{"formula": "rhombohedral Y₂LiKGe₂S₆", "sg": "R3̄, rhombohedral", "xc": "r²SCAN+rVV10", "shear modulus [GPa]": 18, "Young's modulus [GPa]": 45}
{"formula": "rhombohedral Al₂Ca₂Ge₂Te", "sg": "R3̄m, rhombohedral", "xc": "r²SCAN", "formation energy [eV/atom]": -0.81}
{"formula": "Sr3IrO6", "sg": "Pa-3", "xc": "HSE", "calculated least direct gap [eV]": 1.87}
{"formula": "Tl2Mg12Zn12Te13Se13", "sg": "P1", "case": "(1-20) surface", "xc": "r²SCAN", "surface energy [J/m2]": 0.45}
{"formula": "rhombohedral CrIn₂FeO₆", "sg": "R3, rhombohedral", "xc": "HSE", "calculated least direct gap [eV]": 3.29, "density [g/cm³]": 6.49, "energy above competing phases [meV/atom]": 52}
{"formula": "triclinic ThPtLaN₃", "sg": "P1̄, triclinic", "xc": "r²SCAN", "volume [Å³/atom]": 15.5}
{"formula": "Y5GaSiS3", "sg": "Cm", "case": "(10-3) surface", "xc": "r²SCAN", "surface energy [J/m2]": 0.80}
{"formula": "monoclinic ZnCa₈Ba₇O₁₆", "sg": "Pm, monoclinic", "xc": "r²SCAN0", "calculated band gap [eV]": 4.99}
{"formula": "BaYZnFeO5", "sg": "P4mm", "xc": "HSE", "calculated least direct gap [eV]": 2.28, "density [g/cm³]": 6.12}
{"formula": "tetragonal Al₁₀Ga₄Ca₂Sr₁₀O₃₂Te", "sg": "I4̄, tetragonal", "xc": "r²SCAN", "calculated band gap [eV]": 1.68}
{"formula": "cubic Ga₂HgO₄", "sg": "Fd3̄m, cubic", "xc": "HSEsol", "volume [Å³/atom]": 11.4}
{"formula": "rhombohedral HgCaO₂", "sg": "R3̄m, rhombohedral", "xc": "HSE", "calculated band gap [eV]": 3.84}
{"formula": "monoclinic TaBiLi₂O₆", "sg": "Pc, monoclinic", "xc": "HSE", "calculated band gap [eV]": 2.34}
{"formula": "Ca3SnSe4", "sg": "Pm-3m", "case": "(110) surface", "xc": "r²SCAN+rVV10", "surface energy [J/m2]": 0.67}
{"formula": "orthorhombic FeLiSb₂O₇", "sg": "Pnna, orthorhombic", "xc": "r²SCAN+U", "shear modulus [GPa]": 87, "Young's modulus [GPa]": 222}
{"formula": "tetragonal SnTe₄", "sg": "I4₁/a, tetragonal", "xc": "r²SCAN+rVV10", "net magnetic moment [μB/atom]": 0.00}
{"formula": "orthorhombic barium orthogermanate", "sg": "Pnma, orthorhombic", "xc": "r²SCAN", "binding energy of a hydrogen-like donor [meV]": 30.61, "orbital radius of a hydrogen-like donor [Å]": 13.3, "static permittivity that screens a point charge": 18.0}
{"formula": "triclinic Rb₄GeO₅", "sg": "P1̄, triclinic", "xc": "HSE", "formation energy [eV/atom]": -1.43}
{"formula": "trigonal TaAu₂AgTe₄(011̄2) surface", "sg": "P3m1, trigonal", "xc": "r²SCAN+rVV10", "remark": "perhaps lowered by a distortion", "surface energy [J/m2]": 0.30}
{"formula": "Hf2TiTe2", "sg": "I4/mmm", "xc": "r²SCAN+D4", "formation energy [eV/atom]": -0.70}
{"formula": "CuMg30InV16O72", "sg": "P3", "xc": "r²SCAN", "volume [Å³/atom]": 10.0}
{"formula": "monoclinic cadmium thiogermanate", "sg": "Cc, monoclinic", "xc": "HSE", "calculated band gap [eV]": 2.45, "lab value": "band gap = 2.52 eV"}
{"formula": "orthorhombic BeLiN(100) surface", "sg": "Cmce, orthorhombic", "xc": "r²SCAN", "surface energy [J/m2]": 0.36}
{"formula": "Li3AlP2", "sg": "Cmce", "case": "(221) surface", "xc": "r²SCAN+rVV10", "ionization energy [eV]": 4.08}
{"formula": "tetragonal Sc₂Pr₂BaO₇", "sg": "P4₂/mnm, tetragonal", "xc": "r²SCAN+rVV10", "electrons' distance to the next band at their edge [eV]": 0.03, "holes' least distance to the next band, among the states near their edge [eV]": 0.00, "hole mass in the lightest direction [mₑ]": 6.79, "hole mass in the heaviest direction [mₑ]": 8.32, "distance from the holes' edge to the other spin's [eV]": 0.00, "holes' distance to the next band at their edge [eV]": 0.16}
{"formula": "monoclinic TaAlCd₂O₆", "sg": "P2₁/c, monoclinic", "xc": "r²SCAN", "volume [Å³/atom]": 10.9}
{"formula": "Dy6H8O3Cl4", "sg": "P3m1", "xc": "r²SCAN+rVV10", "formation energy [eV/atom]": -2.06}
{"formula": "hexagonal IrKO₂", "sg": "P6₃/mmc, hexagonal", "xc": "r²SCAN", "formation energy [eV/atom]": -1.12}
{"formula": "monoclinic ThAgYTe₄", "sg": "P2/m, monoclinic", "xc": "r²SCAN+D4", "net magnetic moment [μB/atom]": 0.00}
{"formula": "orthorhombic Ba₅O₄Te", "sg": "Cmcm, orthorhombic", "xc": "r²SCAN", "density [g/cm³]": 5.48, "energy above competing phases [meV/atom]": 130, "cohesive energy [eV/atom]": 4.90}
{"formula": "ReBeCN", "sg": "P63mc", "xc": "r²SCAN", "bulk modulus [GPa]": 299}
{"formula": "hexagonal V₂CrTe₃", "sg": "P6₃/mcm, hexagonal", "xc": "r²SCAN+rVV10", "volume [Å³/atom]": 22.7}